Simulation summary

## TiAl3Cu12 [Fmm2]
PBEsol results
cell volume per atom: 12.1 Å3/atom

## Ag₂BeSiS₄ [C2, No. 5], C2 site ordering
r²SCAN results
enthalpy of formation: -0.57 eV atom⁻¹